DFT results

At the GLLB-SC level, ordered AlSe₀.₆₂₅S₀.₃₇₅ (No. 6) shows a hole mass (harmonic mean over directions) of 0.566 m_e. At the DFT-LDA level, Ru₂N (ruthenium nitride) (No. 166) (lattice parameters set to Mo₂N values) shows a mean distance to the nearest neighbour of 2.130 Å and a mean distance from the Ru site to its 3 nearest neighbours of 2.130 Å. At the HSE06@PBE level, B2 AuCs shows a computed smallest direct gap of 1.792 eV. According to DFT-LDA, O1-NiO₂ (No. 164) (under biaxial strain of -1.5% in the (0001) plane) has an energy relative to the unstrained cell of 6.025 meV/atom and a mean in-plane stress, positive in tension of -7.160 GPa. At the DFT (PBE) level, InAl2GaSe6 (Cm) (remark: doubtful) shows a mean electron effective mass of 0.18 m_e. At the PBE+D3(BJ) level, HfSeTe (No. 156) shows a volume of 26.5 Å³/atom. According to LAK, In2PAs (P-4m2) (+1% uniaxial strain along [100]) has a computed band gap of 0.80 eV. At the r2SCAN meta-GGA level, Co9S8 (Fm-3m) (-1.5% biaxial strain in the (110) plane) shows a density of 5.803 g/cm³, a mean distance to the nearest neighbour of 2.110 Å, a shortest distance from S to its first shell of neighbours of 2.065 Å, a longest distance from S to its first shell of neighbours of 2.315 Å and a strain normal to the (110) plane of 1.217 %. In experiments on unstrained Co9S8 (pentlandite, Fm-3m), the density is 5.34 g/cm³ (X-ray cell).